According to BEEF-vdW, ordered PtS₁.₅Te₀.₅ (space group No. 156) (remark: doubtful: it relaxed to a cell whose proportions differ from the given one's by over 8%) has a Hill-averaged shear modulus G_H of 15.14 GPa, an E_VRH of 36.78 GPa, an elastic stiffness coefficient c11 of 127.6 GPa, an elastic stiffness coefficient c12 of 33.65 GPa and an elastic stiffness coefficient c13 of 7.21 GPa. At the PET-OMat-S (machine-learned potential) level, Sr₂Ni₃P₄ (space group No. 115) shows a Hill-averaged shear modulus G_H of 62.15 GPa, an E_VRH of 153.1 GPa, an elastic stiffness coefficient c11 of 169.8 GPa, an elastic stiffness coefficient c12 of 58.86 GPa, an elastic stiffness coefficient c13 of 59.17 GPa and an elastic stiffness coefficient c33 of 160.7 GPa. At the PET-OMat-S (machine-learned potential) level, Ag₃Al₅ (space group No. 187) shows a Hill-averaged shear modulus G_H of 19.77 GPa, an E_VRH of 54.93 GPa, an elastic stiffness coefficient c11 of 119.8 GPa, an elastic stiffness coefficient c12 of 57.08 GPa, an elastic stiffness coefficient c13 of 62.62 GPa and an elastic stiffness coefficient c33 of 143.7 GPa. According to PET-OMat-S (machine-learned potential), ScNiGa (space group No. 194) has a Hill-averaged shear modulus G_H of 44.65 GPa, an E_VRH of 117.2 GPa, a Voigt-Reuss-Hill Poisson ratio ν_VRH of 0.313, a speed of sound (longitudinal, polycrystalline) of 5.201 km s⁻¹, a transverse sound velocity v_t of the polycrystalline aggregate of 2.714 km s⁻¹ and a θ_D from the mean sound velocity of 360.0 K. According to PET-OMat-S (machine-learned potential), In₇PAs₆ (space group No. 160) has a Hill-averaged shear modulus G_H of 26.56 GPa, an E_VRH of 67.56 GPa, an elastic stiffness coefficient c11 of 89.98 GPa, an elastic stiffness coefficient c12 of 31.28 GPa, an elastic stiffness coefficient c13 of 26.18 GPa and an elastic stiffness coefficient c33 of 97.43 GPa. At the MACE-MPA-0 (machine-learned potential) level, Sr₂AuO₂I (space group No. 166) shows a Hill-averaged shear modulus G_H of 14.76 GPa, an E_VRH of 39.43 GPa, an elastic stiffness coefficient c11 of 65.63 GPa, an elastic stiffness coefficient c12 of 33.00 GPa, an elastic stiffness coefficient c13 of 24.76 GPa and an elastic stiffness coefficient c33 of 64.30 GPa. At the PET-OMat-S (machine-learned potential) level, SrNiAu₂ (space group No. 160) shows a Hill-averaged shear modulus G_H of 20.29 GPa, an E_VRH of 54.35 GPa, an elastic stiffness coefficient c11 of 108.2 GPa, an elastic stiffness coefficient c12 of 52.58 GPa, an elastic stiffness coefficient c13 of 34.60 GPa and an elastic stiffness coefficient c33 of 68.73 GPa. At the PET-MAD-S 1.6 (machine-learned potential) level, Ir7In (space group Fm-3m) shows a Hill-averaged shear modulus G_H of 156.3 GPa, an E_VRH of 393.1 GPa, an elastic stiffness coefficient c11 of 422.7 GPa, an elastic stiffness coefficient c12 of 193.2 GPa, an elastic stiffness coefficient c44 of 192.3 GPa and a Voigt-Reuss-Hill Poisson ratio ν_VRH of 0.257. At the PBEsol level, Li₂TiF₆ (space group No. 162) shows a Hill-averaged shear modulus G_H of 39.23 GPa, an E_VRH of 97.01 GPa, an elastic stiffness coefficient c11 of 104.0 GPa, an elastic stiffness coefficient c12 of 30.47 GPa and an elastic stiffness coefficient c13 of 39.97 GPa. At the SevenNet-l3i5 (machine-learned potential) level, La₂Ru₃Pt (space group No. 166) shows a Hill-averaged shear modulus G_H of 13.15 GPa, an E_VRH of 38.20 GPa, an elastic stiffness coefficient c11 of 170.4 GPa, an elastic stiffness coefficient c12 of 158.7 GPa, an elastic stiffness coefficient c13 of 108.1 GPa and an elastic stiffness coefficient c33 of 143.4 GPa. According to PET-OMat-S (machine-learned potential), B₄P₂AsSb (space group No. 156) has a Hill-averaged shear modulus G_H of 112.3 GPa, an E_VRH of 262.2 GPa, an elastic stiffness coefficient c11 of 288.3 GPa, an elastic stiffness coefficient c12 of 64.24 GPa, an elastic stiffness coefficient c13 of 31.92 GPa and an elastic stiffness coefficient c33 of 349.7 GPa. According to PET-MAD-S 1.6 (machine-learned potential), Ba8Ge2AsP (space group I4/mmm) has a Hill-averaged shear modulus G_H of 12.19 GPa, an E_VRH of 31.77 GPa, a maximum zone-centre vibrational frequency of the computational cell of 167.4 1/cm, a formation energy referenced to the P4/mmm phases of Ba₄GeP and Ba₄GeAs of 0.652 meV atom⁻¹, a Voigt-Reuss-Hill Poisson ratio ν_VRH of 0.303 and a speed of sound (longitudinal, polycrystalline) of 3.074 km s⁻¹. At the PET-OMAD-S (machine-learned potential) level, Hg4S3Te (space group P3m1) shows a Hill-averaged shear modulus G_H of 12.51 GPa, an E_VRH of 34.71 GPa, an elastic stiffness coefficient c11 of 67.98 GPa, an elastic stiffness coefficient c12 of 46.25 GPa, an elastic stiffness coefficient c13 of 37.24 GPa and an elastic stiffness coefficient c33 of 86.25 GPa. According to PET-MAD-S 1.6 (machine-learned potential), Pt2CuGa (space group Cmmm) has a Hill-averaged shear modulus G_H of 71.60 GPa, an E_VRH of 190.5 GPa, a Voigt-Reuss-Hill Poisson ratio ν_VRH of 0.330, a speed of sound (longitudinal, polycrystalline) of 4.262 km s⁻¹, a transverse sound velocity v_t of the polycrystalline aggregate of 2.145 km s⁻¹ and a θ_D from the mean sound velocity of 297.4 K. According to PET-MAD-S 1.6+D3(BJ) (machine-learned potential), HgBe₄S₅ (space group No. 119) has a Hill-averaged shear modulus G_H of 42.22 GPa, an E_VRH of 109.5 GPa, an elastic stiffness coefficient c11 of 165.3 GPa, an elastic stiffness coefficient c12 of 30.51 GPa, an elastic stiffness coefficient c13 of 66.92 GPa and an elastic stiffness coefficient c33 of 147.8 GPa. At the PBEsol level, tetragonal scheelite BiVO₄ shows a Hill-averaged shear modulus G_H of 49.18 GPa, an E_VRH of 131.9 GPa, an elastic stiffness coefficient c11 of 210.6 GPa, an elastic stiffness coefficient c12 of 123.0 GPa and an elastic stiffness coefficient c13 of 100.8 GPa.